Within r2SCAN+rVV10, Ga2Se2Te (R-3m, No. 166) is found to have a density of electronic states g(E) within roughly 0.2 eV on either side of the Fermi level of 0.257 states/eV per atom.
Within PBEsol, TiAl3-type NbGa3 (pressure: 15 GPa) is found to have a density of electronic states g(E) within roughly 0.2 eV on either side of the Fermi level of 0.141 states/eV per atom.
Within WC, Sc3LuN (Pm-3m, No. 221) is found to have a density of electronic states g(E) within roughly 0.2 eV on either side of the Fermi level of 1.564 states/eV per atom.
Li2Cd2NP (R3m, No. 160) was studied in LDA, where its density of electronic states g(E) within roughly 0.2 eV on either side of the Fermi level equals 0.060 states/eV per atom.
Ti3MoSi4 (Pm, No. 6) was studied in PBE, where its density of electronic states g(E) within roughly 0.2 eV on either side of the Fermi level equals 0.607 states/eV per atom.
Within LAK, Hf2PtZn (P4mm, No. 99) is found to have a density of electronic states g(E) within roughly 0.2 eV on either side of the Fermi level of 0.515 states/eV per atom and a mean Fermi velocity ⟨v_F⟩ of 4.191 10⁵ m/s.
SnGe (Fmmm, No. 69) ((001)-plane biaxial strain: +4.5%) was studied in LAK, where its density of electronic states g(E) within roughly 0.2 eV on either side of the Fermi level equals 0.441 states/eV per atom, its mean Fermi velocity ⟨v_F⟩ equals 8.225 10⁵ m/s, its elastic strain energy equals 31.43 meV/atom and its avg. in-plane stress (+ = tension) equals 4.044 GPa.
Within rSCAN, metallic silver (pressure: 6 GPa) is found to have a density of electronic states g(E) within roughly 0.2 eV on either side of the Fermi level of 0.248 states/eV per atom and a mean Fermi velocity ⟨v_F⟩ of 14.99 10⁵ m/s.
Within PBE, WMoCSi (Pmm2, No. 25) ((100)-plane biaxial strain: +1%) is found to have a density of electronic states g(E) within roughly 0.2 eV on either side of the Fermi level of 0.499 states/eV per atom, a mean Fermi velocity ⟨v_F⟩ of 3.632 10⁵ m/s, an elastic strain energy of 1.842 meV/atom and an avg. in-plane stress (+ = tension) of 2.761 GPa.
Within PBEsol, MoSi2-type Ti2Pd (I4/mmm, No. 139) is found to have a density of electronic states g(E) within roughly 0.2 eV on either side of the Fermi level of 0.647 states/eV per atom and a mean Fermi velocity ⟨v_F⟩ of 4.050 10⁵ m/s.
Within PBEsol, ZrTaV2Si4 (Pmmm, No. 47) is found to have a density of electronic states g(E) within roughly 0.2 eV on either side of the Fermi level of 0.618 states/eV per atom.
Within r2SCAN, Mn3FeSi4 (R3, No. 146) is found to have a density of electronic states g(E) within roughly 0.2 eV on either side of the Fermi level of 0.367 states/eV per atom, a spin polarization near the Fermi level of -47.66 % and a largest atomic spin magnetic moment of 2.204 μ_B.
Within MS2, NiAs-type CrTe (P63/mmc) is found to have a density of electronic states g(E) within roughly 0.2 eV on either side of the Fermi level of 0.592 states/eV per atom, a mean Fermi velocity ⟨v_F⟩ of 3.940 10⁵ m/s, a spin polarization near the Fermi level of 38.37 % and a largest atomic spin magnetic moment of 3.244 μ_B. In experiments on it, the ordered moment is 2.45 μB (NiAs type, for Cr).
Within PBE+D3(BJ), VTaSe4 (P-6m2, No. 187) is found to have a density of electronic states g(E) within roughly 0.2 eV on either side of the Fermi level of 0.577 states/eV per atom, a spin polarization near the Fermi level of -16.27 % and a largest atomic spin magnetic moment of 0.926 μ_B.
Within PBE, Ge5Sn (I-4m2, No. 119) (under uniaxial strain of +1.5% in the [001] direction) is found to have a density of electronic states g(E) within roughly 0.2 eV on either side of the Fermi level of 0.065 states/eV per atom, an elastic strain energy of 1.296 meV/atom and an applied uniaxial stress (σ > 0 for tension) of 1.062 GPa.
NbWSe3Te (P3m1) (-3% biaxial strain in the (0001) plane) was studied in PBE+D3(BJ), where its density of electronic states g(E) within roughly 0.2 eV on either side of the Fermi level equals 0.911 states/eV per atom, its elastic strain energy equals 20.91 meV/atom and its avg. in-plane stress (+ = tension) equals -4.265 GPa.
Mn3Al (I4/mmm, No. 139) ((001)-plane biaxial strain: -1%) was studied in PBE, where its density of electronic states g(E) within roughly 0.2 eV on either side of the Fermi level equals 0.951 states/eV per atom, its mean Fermi velocity ⟨v_F⟩ equals 2.618 10⁵ m/s, its spin polarization near the Fermi level equals -47.69 % and its largest atomic spin magnetic moment equals 2.426 μ_B.
L12 Ni3Mn (Pm-3m) was studied in PBEsol, where its density of electronic states g(E) within roughly 0.2 eV on either side of the Fermi level equals 1.125 states/eV per atom, its spin polarization near the Fermi level equals 13.79 %, its VRH shear modulus G equals 109.2 GPa, its E_Hill equals 278.4 GPa, its elastic tensor component C11 equals 296.5 GPa and its elastic tensor component C12 equals 161.6 GPa.
Within PBE, AuBe (R-3m, No. 166) is found to have a density of electronic states g(E) within roughly 0.2 eV on either side of the Fermi level of 0.304 states/eV per atom and a relative total energy (P213 phase taken as zero) of 262.8 meV/atom.
Within SCAN, TaWSSe3 (P3m1, No. 156) is found to have a density of electronic states g(E) within roughly 0.2 eV on either side of the Fermi level of 0.426 states/eV per atom.
hafnium monosilicide (Cmmm, No. 65) (using the TiSi cell parameters) was studied in revPBE, where its density of electronic states g(E) within roughly 0.2 eV on either side of the Fermi level equals 0.322 states/eV per atom and its mean Fermi velocity ⟨v_F⟩ equals 6.797 10⁵ m/s.
Within AM05, Ta3C2Si (P-3m1, No. 164) is found to have a density of electronic states g(E) within roughly 0.2 eV on either side of the Fermi level of 0.450 states/eV per atom.
Within r2SCAN+rVV10, tetrataenite (NiFe) is found to have a density of electronic states g(E) within roughly 0.2 eV on either side of the Fermi level of 0.597 states/eV per atom, a mean Fermi velocity ⟨v_F⟩ of 5.314 10⁵ m/s, a spin polarization near the Fermi level of -56.71 % and a largest atomic spin magnetic moment of 2.923 μ_B. Experiment gives Fe0.5Ni0.5 (alloy, Fm-3m) an ordered moment of 2.6 μB (for Fe, neutron diffraction and magnetometry).
Within r2SCAN, NbW (Cmmm) is found to have a density of electronic states g(E) within roughly 0.2 eV on either side of the Fermi level of 0.644 states/eV per atom, a mean Fermi velocity ⟨v_F⟩ of 7.266 10⁵ m/s, a VRH shear modulus G of 72.11 GPa and an E_Hill of 196.9 GPa.
GaSbAs2 (P-4m2, No. 115) (using the GaAlAs2 cell parameters) was studied in PBEsol, where its density of electronic states g(E) within roughly 0.2 eV on either side of the Fermi level equals 0.561 states/eV per atom and its mean Fermi velocity ⟨v_F⟩ equals 6.174 10⁵ m/s.
LaPt2GeAs (Pmm2, No. 25) was studied in LDA, where its density of electronic states g(E) within roughly 0.2 eV on either side of the Fermi level equals 0.515 states/eV per atom.
Within PBE, Ba2TiNbO6 (P4/mmm, No. 123) (using the Pb2TiNbO6 cell parameters) is found to have a density of electronic states g(E) within roughly 0.2 eV on either side of the Fermi level of 0.202 states/eV per atom.
hcp gold (P63/mmc, No. 194) was studied in r2SCAN, where its density of electronic states g(E) within roughly 0.2 eV on either side of the Fermi level equals 0.286 states/eV per atom and its mean Fermi velocity ⟨v_F⟩ equals 13.85 10⁵ m/s.
Within PBE, ZrTa2 (I4/mmm) (+1.5% uniaxial strain along [001]) is found to have a density of electronic states g(E) within roughly 0.2 eV on either side of the Fermi level of 1.275 states/eV per atom, an elastic strain energy of 1.851 meV/atom and an applied uniaxial stress (σ > 0 for tension) of 1.807 GPa.
Within r2SCAN, α-NbPd3 ((100)-plane biaxial strain: +2.4%) is found to have a density of electronic states g(E) within roughly 0.2 eV on either side of the Fermi level of 0.461 states/eV per atom, a mean Fermi velocity ⟨v_F⟩ of 4.718 10⁵ m/s, an elastic strain energy of 11.67 meV/atom and an avg. in-plane stress (+ = tension) of 4.828 GPa.
Within LDA, Ag2CuSn (Pmn21, No. 31) (pressure: 5 GPa) is found to have a density of electronic states g(E) within roughly 0.2 eV on either side of the Fermi level of 0.246 states/eV per atom.
GeTi3C3Sn (Pmmm) was studied in LDA, where its density of electronic states g(E) within roughly 0.2 eV on either side of the Fermi level equals 0.288 states/eV per atom.